DFT results

Cu4 In3 Te8 Tl1 in No. 5 was studied in GGA-PBEsol, where its formation energy per atom equals -0.19 eV atom⁻¹.
TiCr2Te5S in Cm was studied in r2SCAN+rVV10 (remark: doubtful: it includes the strain energy of another functional's geometry), where its formation energy per atom equals -0.61 eV atom⁻¹.
B4 Co3 Fe1 in No. 36 was studied in OFR2 (remark: doubtful: it includes the strain energy of another functional's geometry), where its formation energy per atom equals -0.37 eV atom⁻¹.
Within MACE-MPA-0 (machine-learned potential), S4 Sn1 V1 in No. 74 is found to have a formation energy per atom of -0.56 eV atom⁻¹.
As3 W1 Y1 in No. 11 was studied in MS-B86bl, where its formation energy per atom equals -0.15 eV atom⁻¹.
Within GGA-PBEsol, Cl8 Cs3 I4 K1 Te2 in No. 115 is found to have a formation energy per atom of -1.23 eV atom⁻¹.
MoPd7Rh in Fmm2 was studied in HSE (remark: doubtful: it includes the strain energy of another functional's geometry), where its formation energy per atom equals -0.13 eV atom⁻¹.
Sn5 Te6 in No. 12 was studied in MACE-MPA-0 (machine-learned potential), where its formation energy per atom equals -0.28 eV atom⁻¹.
Zn2Si2PSb2As in C2 was studied in HSE, where its formation energy per atom equals -0.13 eV atom⁻¹.
Within DFT-LDA, Nb2Te3 in C2/m (remark: doubtful: it includes the strain energy of another functional's geometry) is found to have a formation energy per atom of -0.47 eV atom⁻¹.
Within MS0, Zr2HfNbSi4Bi4 in I4mm (remark: doubtful: it includes the strain energy of another functional's geometry) is found to have a formation energy per atom of -0.30 eV atom⁻¹.
A sheet of CaGe2P2 in R-3m (1 layer) was studied in HSE (remark: doubtful: it includes the strain energy of another functional's geometry), where its formation energy per atom equals -0.38 eV atom⁻¹.
Within MS-PBEl, Hf1 Se3 Te1 V1 in No. 8 (remark: doubtful: it includes the strain energy of another functional's geometry) is found to have a formation energy per atom of -0.87 eV atom⁻¹.
As3 Cs2 Mg2 P3 Zn6 in No. 5 was studied in HSE (remark: doubtful: it includes the strain energy of another functional's geometry), where its formation energy per atom equals -0.49 eV atom⁻¹.
Within GGA-PBEsol, GST124 (GeSb2Te4) in No. 166 is found to have a formation energy per atom of -0.01 eV atom⁻¹. As measured, it has a formation enthalpy of -79.14 kJ/mol (layered tetradymite-like, 298 K, silver-saturated, extrapolated from 455-505 K, EMF of galvanic cells).
Co1 Mn2 Pd8 in No. 12 was studied in MACE-MPA-0 (machine-learned potential), where its formation energy per atom equals -0.15 eV atom⁻¹.
Hf1 Te4 in No. 124 was studied in HSE (remark: doubtful: it includes the strain energy of another functional's geometry), where its formation energy per atom equals -0.61 eV atom⁻¹.
Li1 P1 Sr1 in No. 194 was studied in rVV10 (remark: doubtful: it includes the strain energy of another functional's geometry), where its formation energy per atom equals -1.05 eV atom⁻¹.
Within N12, Ag1 Bi1 Cu1 K4 Sb1 in No. 8 is found to have a formation energy per atom of -0.19 eV atom⁻¹.
Co3 Fe1 Ni6 Pt2 in No. 71 was studied in r2SCAN+rVV10 (remark: doubtful: it includes the strain energy of another functional's geometry), where its formation energy per atom equals -0.08 eV atom⁻¹.
Pd2CuSn in Pmmm was studied in HSE, where its formation energy per atom equals -0.49 eV atom⁻¹.
Al1 N2 Y1 in No. 33 was studied in r2SCAN+D3(BJ)-ATM, where its formation energy per atom equals -1.66 eV atom⁻¹.
Within PET-OMat-S (machine-learned potential), Sr3MgC8 in Cm is found to have a formation energy per atom of 0.09 eV atom⁻¹.
Nb2 Ru6 V1 Zn3 in No. 71 was studied in HSE, where its formation energy per atom equals -0.40 eV atom⁻¹.